With optB88-vdW//rev-vdW-DF2, we obtain for the reaction Rh(acac)(cod)* → Rh(cyclo[CCH2CH2CHCHCH2CH2CH])(acac)* + H* on Rh(211) precovered with 11.2 B per nm² (1.78 nm² cell, acac: acetylacetonate, cod: 1,5-cyclooctadiene) (remark: the same calculation in rev-vdW-DF2 missed its lab check on clean surfaces' barriers; the clean surface was searched harder than the layer; it binds differently on the clean surface) an energy of the transition state less that on the clean surface, both relative to the gas of 0.83 eV.